Computed values

Crystal & Functional & Ideal work of separation [J m⁻²] & Shortest interfacial contact distance [Å] & Work function of PdSb$_2$ minus that of WC [eV] \\
\hline
film of PdSb$_2$(100) [Pa$\bar{3}$] on WC(10$\bar{1}$0) [P$\bar{6}$m2] & r²SCAN+rVV10 & 1.91 & 2.14 & -0.77 \\